{"compound": "Li3PbBi3ZnCl16", "space_group": "P2, No. 3", "method": "r2SCAN+rVV10", "ΔEf [eV/atom]": -1.5}
{"compound": "Ir4TeSe5", "space_group": "P21212, No. 18", "method": "r2SCAN+rVV10", "ΔEf [eV/atom]": -0.3}
{"compound": "BaOs2Si2", "space_group": "Fddd, No. 70", "method": "r2SCAN", "ΔEf [eV/atom]": -0.5}
{"compound": "PtI2", "space_group": "R-3, No. 148", "method": "r2SCAN", "ΔEf [eV/atom]": -0.2, "measured": "PtI2 (phase not stated): formation enthalpy = -17 kJ/mol (298.15 K)"}
{"compound": "Na2NiO2", "space_group": "Cmc21", "method": "r2SCAN+U", "ΔEf [eV/atom]": -1.4}
{"compound": "Li3OF", "space_group": "R-3c, No. 167", "method": "r2SCAN", "ΔEf [eV/atom]": -2.4}
{"compound": "K4Cu3O2(BO3)", "space_group": "P21/m, No. 11", "method": "r2SCAN+U", "ΔEf [eV/atom]": -1.5}
{"compound": "HgSn3SbAs", "space_group": "P21/m, No. 11", "method": "r2SCAN+rVV10", "ΔEf [eV/atom]": 0.0}
{"compound": "La3BeTiS7", "space_group": "P63, No. 173", "method": "r2SCANh", "ΔEf [eV/atom]": -2.1}
{"compound": "HgZn4Si5As10", "space_group": "I-4, No. 82", "method": "r2SCANh", "ΔEf [eV/atom]": -0.2}
{"compound": "Cs8Zn3BeTi4O16", "space_group": "P1, No. 1", "method": "r2SCAN", "ΔEf [eV/atom]": -2.4}
{"compound": "Cs2LuGaO4", "space_group": "P1, No. 1", "method": "r2SCAN", "ΔEf [eV/atom]": -2.4}
{"compound": "Th3Ni3Sb4", "space_group": "I-43d, No. 220", "method": "r2SCAN", "ΔEf [eV/atom]": -1.0}
{"compound": "Si7C", "space_group": "P-43m, No. 215", "method": "r2SCAN", "ΔEf [eV/atom]": 0.2}
{"compound": "Ti4Be5Si3", "space_group": "P2, No. 3", "method": "r2SCAN", "ΔEf [eV/atom]": -0.5}
{"compound": "AlS", "space_group": "P2/m, No. 10", "method": "r2SCAN", "ΔEf [eV/atom]": -1.0}
{"compound": "GdTaO3", "space_group": "P21", "method": "r2SCAN", "ΔEf [eV/atom]": -3.2}
{"compound": "In8GaPb2", "space_group": "C2/m, No. 12", "method": "r2SCAN", "ΔEf [eV/atom]": 0.0}
{"compound": "Sr2CaMoO6", "space_group": "P21/c", "method": "r2SCAN", "ΔEf [eV/atom]": -2.9}
{"compound": "Rb3Cd7TlIn3Sb13", "space_group": "Cm, No. 8", "method": "r2SCAN+rVV10", "ΔEf [eV/atom]": -0.2}
{"compound": "alpha-MoO3", "method": "r2SCAN+D4", "ΔEf [eV/atom]": -2.1, "measured": "formation enthalpy = -745 kJ/mol (orthorhombic, 298 K)"}
{"compound": "cubic GeTe", "method": "r2SCAN", "ΔEf [eV/atom]": 0.0, "measured": "GeTe (R3m): formation enthalpy = -33.5 kJ/mol"}
{"compound": "ScCuGa4", "space_group": "I4/mmm, No. 139", "method": "PBEsol", "ΔEf [eV/atom]": -0.4}
{"compound": "Be2B2O5", "space_group": "Cm, No. 8", "method": "r2SCAN", "ΔEf [eV/atom]": -2.6}